DFT results

With r2SCAN+U, we obtain for maricite NaNiPO4 (space group No. 62) a net magnetic moment μ of 0.00 Bohr magnetons per atom.